{"formula": "ScNb3Fe8", "sg": "R3m", "xc": "r2SCAN meta-GGA", "DOS at EF [per eV per atom]": 0.79}
{"formula": "Zr13In3", "sg": "Amm2", "xc": "r2SCAN meta-GGA", "worst-axis ρ0λ [×10⁻¹⁶ Ω m²]": 32.9}